Computed values

Compound & Symmetry & Theory & Re ε$_r$ at 633 nm wavelength & Imaginary part of the dielectric constant at a wavelength of 633 nm \\
\hline
orthorhombic Ag$_3$Au$_2$Sn intermetallic & No. 70 & r²SCAN & -15 & 14 \\